Computed values

reaction Hf(CH3O)(MeCp)2(CH3)(NH3)* → Hf(CH3O)(MeCp)2(CH3)(NH2)* + H* on Hf/N-terminated HfN(100) by RPBE//rev-vdW-DF2 (remark: this method puts whole depositions too far uphill) -> ΔE of reaction with adsorbates at infinite separation -1.22 eV
the reaction CH3CH(CH2)NCHCNC(CH3)CH3* → CH3CH(CH)NCHCNC(CH3)CH3* + H* on Co/Si-terminated CoSi2(110) by RPBE//rev-vdW-DF2 (remark: not checked against measurements) -> ΔE of reaction with adsorbates at infinite separation 0.17 eV